Formula, Space group, Functional, Electron effective mass m* [m₀]
K3Li(SeO4)2, P-3m1, DFT (r2SCAN), 0.64
SnMgF4, Cmc21, DFT (r2SCAN), 0.77
PuRhF6, R-3, DFT (r2SCAN), 2.90
Zr3CaK2O8, R3m, DFT (r2SCAN), 2.10
C13H17NO3S3, P-1, r²SCAN+rVV10, 2.10
SnRb2F6, P-3m1, DFT (r2SCAN), 0.68
OsCs2OCl5, I4mm, r²SCAN+rVV10, 20.00
C14H13IN2O5, Cc, r²SCAN+rVV10, 21.00
AcNa2IO6, P21/c, DFT (r2SCAN), 0.61
Yb2KF7, Cmmm, DFT (r2SCAN), 42.00
RaThN2, P63/mmc, DFT (r2SCAN), 0.44
NH8LiP2O8, P21/c, r²SCAN+rVV10, 0.53
Cs3O3N, I4cm, DFT (r2SCAN), 20.00
Al2AgTe3Br, Cm, r²SCAN+rVV10, 0.39
TlRuAcH6, P3m1, DFT (r2SCAN), 1.00
SnNaBrCl2, P21/m, r²SCAN+rVV10, 0.62
VSnLiCl6, P-31c, r²SCAN+U, 32.00
H2TeO4, Pc, r²SCAN+rVV10, 0.60
TiMn3MgO8, C2/m, r²SCAN+U, 3.00
PtSiSb, P21/c, DFT (r2SCAN), 0.37
LiSmO2, P21/c, DFT (r2SCAN), 1.50
MgSe2O6F2, P-3, r²SCAN+rVV10, 0.70
γ-AlBaF5, -, DFT (r2SCAN), 0.52
Al2Se3, P3m1, r²SCAN+rVV10, 0.37
Cs2VOF5, I4mm, DFT (r2SCAN), 35.00
NpU3Tl2O12, R-3m, DFT (r2SCAN), 17.00
C13H11N3O2Os, P-1, r²SCAN+rVV10, 5.20
Rb5CsCl6, C2/m, r²SCAN+rVV10, 0.43
ScCdBaF7, Cmcm, DFT (r2SCAN), 0.73
Al2MgO4, R3m, DFT (r2SCAN), 0.46
C7H11Cl3O, P-1, r²SCAN+rVV10, 6.80
C14H17BrN2, P21, r²SCAN+rVV10, 4.00